Calculated properties

Compound & Space group & System & Theory & Fractional contribution of the wave-like channel to κ$_{ph}$ at room temperature from the BTE using a machine-learning potential (MLP) [%] & Fraction of the scattering of heat-carrying phonons arising from four-phonon (4ph) processes at room temperature in a Boltzmann transport calculation with a machine learning interatomic potential (MLIP) [%] & Phonon mean free path at 50% cumulative lattice thermal conductivity at room temperature (BTE, machine-learning potential) [nm] & MLIP lattice thermal conductivity in the a direction at room temperature from the phonon BTE [W/(m·K)] & MLIP-based phonon thermal conductivity in the b direction at room temperature from Boltzmann transport theory [W/(m·K)] & Phonon thermal conductivity along the c axis at room temperature from the BTE with an ML potential [W/(m·K)] \\
\hline
orthorhombic KCaBi & Pbca & temperature: 300 & Boltzmann equation in PET-MAD, on a structure that the potential relaxed and DFT didn't & 15.00 & 7.0 & 20.5 & 1.17 & 1.10 & 1.04 \\